BPSG (Si$_{28}$B$_6$P$_4$O$_{75}$ model, Si:B:P = 14:3:2), one Cl2 molecule, guest in the most stable position of one cell, its centre 3 Å from the nearest atom of the empty glass, nearest guest–host pair Cl–O at 2.94 Å / r2SCAN+rVV10 (remark: not checked against measurements; the glass is a bond-switching model) / ΔE$_{sol}$ (free gas → dissolved state, negative if exothermic) -0.62 eV / zero-point energy correction to the solution energy 0.02 eV
bare anatase TiO$_2$(101) slab, ordered monolayer of the carboxylic acid C19H38O2 (R-COOH → RCOO* + H*, R = octadecyl, H* on a surface anion), surface density 5.17 molecules per nm², 2 in each cell / r2SCAN+rVV10 on rev-vdW-DF2 geometries (remark: not checked against measurements) / ΔE$_{rxn}$ per molecule (vs uncoated surface + gas, negative if favourable) -2.79 eV
the gas-phase reaction Ga(OtBu)3 + H2S → Ga(OtBu)2(SH) + tBuOH / ωB97M(2)//PBE0-D3(BJ) (remark: not checked against measurements; the reactants first form a complex; the barrier from the reactants' complex may be much higher) / enthalpy of activation at 298 K (one step, relative to separated reactants) -17.4 kJ/mol
amorphous HfO2 with 6.7 OH per nm², N atom (bonded to 2 C and Si, and to Hf of the surface) of intact adsorbed SiMe3(NMe2), coverage 0.84 per nm² / HSE06 ΔSCF on r2SCAN+rVV10 geometries (remark: not checked against measurements; one small patch, and a learned potential made the glass) / N 1s core-level shift relative to N bonded to 2 C and one Si in gas-phase SiMe3(NMe2) -0.23 eV
the reaction Ti(CH3)Br3* + H* → TiBr3* + CH4* on Al-terminated γ-TiAl(110) / r2SCAN+rVV10//rev-vdW-DF2 (remark: this method puts whole depositions too far uphill; the energy of spin polarization is rev-vdW-DF2's; the slab's lower magnetic state isn't used) / reaction energy for separately adsorbed reactants and products 0.32 eV
the reaction WOF4(g) + 4 SiH3CH3(g) → WSi2(s) + 2 SiF2(g) + CO(g) + 15/2 H2(g) + 3 CH3(g) / r2SCAN+rVV10//rev-vdW-DF2 (remark: this method missed its lab check, putting depositions too far uphill) / reaction energy from total electronic energies 8.09 eV / Gibbs free energy of reaction at 200 °C and 1 bar partial pressure of each gas 2.04 eV / Gibbs free energy of reaction at 300 °C and 1 bar partial pressure of each gas 0.97 eV / Gibbs free energy of reaction at 400 °C and 1 bar partial pressure of each gas -0.11 eV
OH-passivated Si(111) with one OH per outermost Si atom, etch step (*Si)3Si(OH) + HBr(g) → (*Si)3SiBr + H2O(g) (HBr replacing OH), periodic slab with a lateral area of 1.15 nm² / r2SCAN+rVV10 (remark: the saddle covers only a later part of the step; so low a frequency is only rough) / lower-bound value of the transition structure's imaginary frequency 38 1/cm
B19 MoRh in Pmma, (010) top surface, current in that plane and perpendicular to [100], single crystal with fully diffuse surfaces / PBEsol + a Boltzmann size-effect model (remark: not checked against measurements; its bulk resistivity comes from a calculation that missed its lab check; the lattice has imaginary phonons at 295 K in one or more functionals) / electrical resistivity at T = 295 K for a square cross-section interconnect line with 5 nm width 25.4 uOhm cm / electrical resistivity at T = 295 K for a square cross-section interconnect line with 10 nm width 17.9 uOhm cm / electrical resistivity at T = 295 K for a square cross-section interconnect line with 20 nm width 14.3 uOhm cm
Mg2Ir5ZnB2 in P4/mbm, No. 127, structure optimized with r2SCAN / LAK / ballistic conductance per unit area across the (001) plane 0.833 ×10¹⁵ S/m² / ballistic conductance per unit area across the (100) plane 0.423 ×10¹⁵ S/m² / ballistic conductance per unit area across the (110) plane 0.393 ×10¹⁵ S/m² / ballistic conductance per unit area across the (101) plane 0.809 ×10¹⁵ S/m² / ballistic conductance per unit area across the (111) plane 0.790 ×10¹⁵ S/m²
gas-phase reaction Al(C2H5)2(CH3) → Al(C2H5)(CH3) + C2H5 / a collision-limit estimate on CCSD(T)//PBE0-D3(BJ) with Lindemann falloff (remark: not checked against measurements) / log10 of the upper limit to the rate constant in s⁻¹ at 300 °C in 100 Pa of N$_2$ -9.6
HfCl$_4$/GaN(10$\bar{1}$0) adsorption system with a bare substrate, not dissociated, surface concentration 1.01E14 cm-2 / r2SCAN+rVV10 (remark: not checked against measurements) / adsorption energy E$_{ads}$ (negative = exothermic) -3.96 eV
loss of one I atom from adsorbed Al(CH$_3$)I$_2$ to the Mo(110) surface, leaving Al(CH$_3$)I* and I* / rev-vdW-DF2 (remark: the path may not begin at the reactant's pose) / Al–I distance in the transition state, breaking bond 2.66 Å / abs(ν$_{imag}$) at the TS, rigid slab 12 1/cm / net charge on the adsorbate at the saddle point (Bader partitioning) -0.03 e / ZPE correction to the forward barrier -0.01 eV
[Co(HO$_2$)$_2$(H$_2$O)$_3$] in aqueous solution, trigonal bipyramidal, quartet, ligand bound by 2 O, protonated at O ×2; ligand, in any protonation state: peroxide / B3LYP-D4/C-PCM with 12 explicit outer waters / mean Co–O_ligand bond distance 1.951 Å / mean cobalt–oxygen distance for inner-sphere water ligands 2.162 Å / total number of HBs donated to the outer solvating waters 6 / number of H-bonds accepted from outer-shell waters 7
hydroxylated (0001) surface of α-Al$_2$O$_3$ with a bridging OH density of 15.3 nm⁻², C atom (in C10H24MoN3; bonded to 3 H and N; one of 2 alike) of the adsorbed product of the step O-H* + Mo(NtBu)2(NMe2)2 → O-Mo(NtBu)2(NMe2)* + HNMe2, θ = 0.73 nm⁻² / HSE06 ΔSCF on r2SCAN+rVV10 geometries (remark: not checked against measurements; the product may have lower forms) / core-level C 1s binding-energy shift (relative to C bonded to 3 H and N in gaseous Mo(NtBu)2(NMe2)2) -0.45 eV
gaseous OsCl, name: osmium monochloride / binary-encounter-Bethe (BEB) theory on Hartree-Fock orbitals with an ωB97M-V threshold (remark: not checked against measurements; its ionization threshold is unsure; Hartree-Fock's electronic state may differ from DFT's) / total ionisation cross section σ$_{ion}$ for 10 eV electrons 0.200 Å² / total ionisation cross section σ$_{ion}$ for 12 eV electrons 0.725 Å² / total ionisation cross section σ$_{ion}$ for 15 eV electrons 2.05 Å² / total ionisation cross section σ$_{ion}$ for 20 eV electrons 4.29 Å² / total ionisation cross section σ$_{ion}$ for 30 eV electrons 6.91 Å² / total ionisation cross section σ$_{ion}$ for 50 eV electrons 8.76 Å²
gas-phase reaction AgCl → Ag + Cl / PBE0-D3(BJ) / BDE_298 305.4 kJ/mol / ΔrS(298 K, 1 bar) 92 J/(mol K)
amorphous SiO2 with 4.1 OH per nm², band of the O-H stretch of hydrogen-bonded OH bonded to Si (the 2nd highest in wavenumber of 3 such; one mode per cell) at the reacting site before the step O-H* + HfCl4 → O-HfCl3* + HCl, 1.5 nm² cell / r2SCAN+rVV10 (remark: such values missed their lab check in r2SCAN+rVV10; one small patch, and a learned potential made the glass; rough for a hydrogen-bonded group) / Morse-corrected vibrational frequency 3393 1/cm
La_Hf at the 180° domain wall on (110) in polar orthorhombic Hf$_{0.5}$Zr$_{0.5}$O$_2$ (space group Pca2_1), with the tetragonal pattern reversed and the polar layers in register, cations ordered in planes that alternate along c, charge -1, defect at (0.5, 0.5, 0) of the non-polar parent's cell, one defect per 74 Å² of wall / PBEsol on r2SCAN+rVV10 geometries (remark: not checked against measurements; uncorrected for its images' field, which can attract the wall) / E$_b$ to the domain wall (positive if attractive) 0.320 eV / magnitude of ΔE between the domains on either side of the wall 0.000 eV
SiBr$_2$ adsorbed on the Si-terminated Mo$_5$Si$_3$(110) surface / rev-vdW-DF2 (remark: this method missed its lab check on binding energies) / harmonic Gibbs free energy of adsorption at 10 Pa and 200 °C -1.30 eV / harmonic Gibbs free energy of adsorption at 10 Pa and 300 °C -1.03 eV / harmonic Gibbs free energy of adsorption at 10 Pa and 400 °C -0.77 eV
amorphous In-Ga-Zn oxide (In:Ga:Zn = 3:1:1), O atom (bonded to 2 In, 1 Ga and 1 Zn; 3.79 Å from the defect) at an O vacancy holding one H (charge +1; as H on metal; the missing O was bonded to 3 In; nearest metals In at 2.1 Å, In at 2.1 Å, In at 2.1 Å, Ga at 3.5 Å and In at 3.8 Å) / r²SCAN (remark: not checked against measurements; a learned potential made the glass; without the cell's charged background, about 0.2 eV higher per unit of positive charge; with the core hole its sign may differ) / initial-state O 1s core-level binding energy shift relative to the O average in the defect-free film -0.34 eV / O 1s binding energy shift without final-state effects, relative to the same atom in the absence of the defect -0.37 eV
Rh self-diffusion along the coincidence interface of Rh(111) with Al-terminated α-Al2O3(0001), 3:1 lattice match, 30° rotation, strains of -2.2% and -2.2% in Al$_2$O$_3$ / PBEsol (remark: the same calculation in r2SCAN missed its lab check; an idealized interface; the cell's two interfaces act on each other across the thin layer) / vacancy formation energy of Rh 1.11 eV / Rh self-interstitial formation energy 3.33 eV
hexagonal Ru in P6$_3$/mmc, substitutional Os on the Ru site at the maximum of the generalized stacking fault energy (GSFE) curve for 1/3[$\bar{1}$2$\bar{1}$0] slip on the (10$\bar{1}$0) plane / r²SCAN (remark: not checked against measurements) / segregation energy at the site closest to the fault plane (negative = bound) 0.071 eV / E$_{seg}$ at the most stable site near the fault, negative for binding -0.010 eV
orthorhombic SrAuIn in Pnma, r2SCAN-relaxed structure, b < a < c / HSE06 / ballistic conductance per unit area across the (111) plane 0.293 ×10¹⁵ S/m²
single Mo adatom on suspended graphene with a tetravacancy made by removing one C atom and its three neighbours, each of its 6 edge atoms terminated by one H / RPBE on r2SCAN+rVV10 geometries (remark: the same calculation in r2SCAN+rVV10 missed its lab check; may not be converged) / energy at the penetration transition state, referenced to the free atom -0.85 eV / energy at the top of the pass-through path measured from the adatom state on the pristine monolayer -1.03 eV